{"compound": "Zr₂SSe₃", "system": "two-dimensional (2D) nanosheet", "method": "PBE+D3(BJ)", "electron affinity χ [eV]": 5.3}
{"compound": "BiSbTe₃", "system": "two-dimensional (2D) nanosheet, +1% equibiaxial in-plane strain", "method": "PBE", "electron affinity χ [eV]": 4.4}
{"compound": "MnBr2", "system": "sheet", "method": "PBE", "electron affinity χ [eV]": 4.5}
{"compound": "SnCdS₂", "system": "two-dimensional (2D) nanosheet, same cell size and shape as SnCdSe₂", "method": "PBEsol", "remark": "doubtful", "electron affinity χ [eV]": 4.3}